[HSE03] V2MoAu in P4/nmm: computed E_gap = 0.00 eV
[r²SCAN] LaPt2SiZn in No. 129, (100) surface, 6.3 Å film: computed E_gap = 0.00 eV
[GGA-PBEsol] GdKNaO5Ta in No. 129: computed E_gap = 2.85 eV
[mBEEF] Al6As2PSb3 in No. 8: computed E_gap = 1.42 eV